Computed values

| Crystal | System | Method | Remark | Thermodynamic threshold energy at 0 K [eV] |
|---|---|---|---|---|
| the gas-phase dissociative ionization e⁻ + iPrCpH → C7H9 (SMILES C[CH]C1=CC=CC1) + CH3⁺ + 2 e⁻ | parent molecule: 1-isopropylcyclopentadiene | B2GP-PLYP-D3(BJ)//ωB97X-D3(BJ) | this method's mean absolute error is over its lab check's limit; spin-contaminated | 12.64 |
| the gas-phase dissociative ionization e⁻ + GaH3(OH2) → GaH2(OH2) + H⁺ + 2 e⁻ | - | r2SCAN-D4//ωB97X-D3(BJ) | not checked against measurements | 17.00 |
| InH<sub>2</sub> + I⁻ channel of DEA to gaseous InH<sub>2</sub>I | - | ωB97M-V//ωB97X-D3(BJ) | not checked against measurements | 0.08 |
| the gas-phase dissociative ionization e⁻ + GeBr3 → GeBr2⁺ + Br + 2 e⁻ | - | CCSD(T)//ωB97X-D3(BJ) | not checked against measurements | 11.08 |
| gas-phase dissociative ionization e⁻ + MoO2Et → MoO2⁺ + C2H5 + 2 e⁻ | - | PBE0-D3(BJ)//ωB97X-D3(BJ) | not checked against measurements | 11.75 |
| gas-phase ion-pair formation e⁻ + CoCp → Co⁺ + Cp⁻ + e⁻ | - | ωB97M-V//ωB97X-D3(BJ) | not checked against measurements; unsure, as CCSD(T) disagrees | 8.54 |
| the gas-phase dissociative electron attachment e⁻ + Rh(hfac) → Rh + hfac⁻ | hfac: hexafluoroacetylacetonato | r2SCAN-D4//ωB97X-D3(BJ) | not checked against measurements; a ground state's spin is unsure; an atom's spin-orbit lowering may be too small | -0.25 |
| dissociative electron attachment to gas-phase Mo(C<sub>4</sub>H<sub>6</sub>)(CO)<sub>2</sub> producing Mo(C<sub>4</sub>H<sub>6</sub>)(CO)⁻ and CO | ligand: butadiene | r2SCAN-D4//ωB97X-D3(BJ) | not checked against measurements; a ground state's spin is unsure | 1.23 |